At the PBE level, orthorhombic C1 N1 Ta1 W1 [Pmm2, No. 25] shows a density of states within about 0.4 eV of the Fermi level of 0.102 states/eV per atom, a shear modulus (Hill average) of 248.5 GPa, a Young's modulus (Hill average) of 603.5 GPa and a Poisson's ratio (Hill average) of 0.214.

According to PBEsol, a neutral Sr vacancy in BaSrSi4 [I-4m2] (30-atom cell) has a density of states within about 0.4 eV of the Fermi level of 0.374 states/eV per atom.

According to PBEsol, pyrite-type CuSe₂ has a density of states within about 0.4 eV of the Fermi level of 0.568 states/eV per atom.

At the LDA level, cubic P1 S3 Y4 [Pm-3m, No. 221] shows a density of states within about 0.4 eV of the Fermi level of 0.345 states/eV per atom.

At the PBE level, a vanadium-for-W substitution in trigonal Nb2 W1 [P-3m1, No. 164] (in-plane biaxial strain of +1%, (0001) orientation (pseudocubic {111}), 1-in-9 substitution) shows a density of states within about 0.4 eV of the Fermi level of 0.975 states/eV per atom.

At the PBE level, cubic V₃Si (remark: doubtful) shows a density of states within about 0.4 eV of the Fermi level of 1.167 states/eV per atom.

At the PBE+D3(BJ) level, a neutral Re-on-Mo antisite in MoReS4 [Pmma] (24-atom cell) shows a density of states within about 0.4 eV of the Fermi level of 0.409 states/eV per atom.

At the r²SCAN+D3(BJ) level, neutral Li on the Hg site (Li_{Hg}) (14-fold site) in rhombohedral Ge1 Hg2 Li4 Mg1 [R3m, No. 160] (32-atom supercell) shows a density of states within about 0.4 eV of the Fermi level of 0.239 states/eV per atom.

At the r2SCAN level, trigonal S3 Sn1 Te1 Ti1 [P3m1, No. 156] shows a density of states within about 0.4 eV of the Fermi level of 0.175 states/eV per atom.

According to PW91, a Pb-for-Sn substitution (Pb_{Sn}) in A15 V₃Sn [Pm-3n, No. 223] (25% Pb substitution) (remark: doubtful) has a density of states within about 0.4 eV of the Fermi level of 1.196 states/eV per atom.

According to PBE, orthorhombic As4 Fe3 Na4 Zn1 [Pmm2, No. 25] has a density of states within about 0.4 eV of the Fermi level of 0.623 states/eV per atom, a spin polarisation near the Fermi level of -30.33 % and a largest spin moment on one atom of 2.562 μB.

At the GFN1-xTB (tight binding) level, trigonal Pt5 S2 Se8 [P-3m1, No. 164] shows a density of states within about 0.4 eV of the Fermi level of 0.318 states/eV per atom.

At the r²SCAN+SOC level, tetragonal As1 Te1 Th1 [P4/nmm, No. 129] shows a density of states within about 0.4 eV of the Fermi level of 0.253 states/eV per atom.

At the PBEsol level, trigonal As2 In3 N1 [P3m1, No. 156] shows a density of states within about 0.4 eV of the Fermi level of 0.131 states/eV per atom.

According to rVV10, orthorhombic Co1 Ni1 Pt2 [Cmmm, No. 65] has a density of states within about 0.4 eV of the Fermi level of 1.286 states/eV per atom, a spin polarisation near the Fermi level of -43.21 % and a largest spin moment on one atom of 1.847 μB.

According to PBE, a neutral Bi vacancy (site 3 of 3) in PtBi2 [P31m] (27-atom cell) has a density of states within about 0.4 eV of the Fermi level of 0.465 states/eV per atom.

According to LDA, tetragonal Bi3 Ga4 Sb1 [I4mm, No. 107] has a density of states within about 0.4 eV of the Fermi level of 0.328 states/eV per atom and an energy of mixing from GaBi and GaSb in the P4/nmm structure of 2.045 meV/atom.

At the rev-vdW-DF2 level, rhombohedral Ge1 Sb1 Sc1 Te4 [R3m, No. 160] shows a density of states within about 0.4 eV of the Fermi level of 0.154 states/eV per atom.

At the optB88-vdW level, trigonal Pt1 Se4 Sn1 [P-3m1, No. 164] shows a density of states within about 0.4 eV of the Fermi level of 0.208 states/eV per atom.

At the PBEsol level, Al substituting for In in Zr2InC MAX phase [P63/mmc] (1 in 8) shows a density of states within about 0.4 eV of the Fermi level of 0.337 states/eV per atom.

At the LDA level, Se substituting for S (3-fold site) in Mo6SnS8 [R-3] (12.5% Se) (remark: doubtful) shows a density of states within about 0.4 eV of the Fermi level of 0.473 states/eV per atom.

According to LDA, rhombohedral C5 Hf4 Ti1 [R-3m, No. 166] has a density of states within about 0.4 eV of the Fermi level of 0.160 states/eV per atom.

At the WC level, a neutral vacant N site (Va_{N}) (next to 3 Ta and 3 W) in hexagonal N3 Ta1 W2 [P-6m2, No. 187] (24-atom supercell) shows a density of states within about 0.4 eV of the Fermi level of 0.391 states/eV per atom.

At the AM05 level, a neutral Ge interstitial in Si5C3Ge2 [Cm] (30-atom cell) (remark: doubtful: the average over energy may be far from the value at the Fermi level itself, and can even change the other way) shows a density of states within about 0.4 eV of the Fermi level of 0.174 states/eV per atom.